crystal; symmetry; functional; monolayer electron affinity χ [eV]; monolayer thickness between outermost atomic centers [angstrom]; lattice strain on going from bulk to free-standing monolayer [%]; interlayer distance in the bulk crystal [angstrom]; minimum interlayer atom–atom distance [angstrom]
rhombohedral RhGeTe3; R-3, no. 148; r2SCAN+rVV10; 4.35; 3.26; -0.5; 6.66; 4.05